When the neutral In_Al defect in ordered In0.5Al0.5P in No. 115 (supercell of 32 atoms) is calculated with rSCAN, the theoretical E_LUMO − E_HOMO is 1.765 eV.

When a (311)-oriented surface of gold in No. 225 (slab thickness = 8.6 Å) is calculated with PBEsol, the mean nearest-neighbor separation is 2.800 Å, the film thickness t from the outermost nuclear positions is 7.089 Å and the minimum distance between any two atoms is 2.779 Å.